Crystal, Space group, Case, Functional, Remark, Hole effective mass (harmonic mean over directions) [m_0]
Sr2ZrTiO6, P4/mcc, +3% biaxial strain in the (001) plane, DFT (PBEsol), doubtful, 1.902